First-principles data

## dissociation of adsorbed cyclo[CH₂CH₂CH₂CH₂CH₂] into cyclo[CH₂CH₂CH₂CH₂CH]* and H* on Rh(100)
rev-vdW-DF2 results
remark: this method missed its lab check
activation energy from the adsorbed reactant: 0.46 eV
apparent activation energy relative to the gas-phase reactant: -0.20 eV

## diffusion of the pair of substitutional Cu and a vacancy on Ta sites along the (10-13) twin boundary in WC-type TaN
RPBE results
remark: not checked against measurements; not relaxed in its magnetic state
segregation energy relative to the same defect in bulk TaN (negative = favourable): -2.69 eV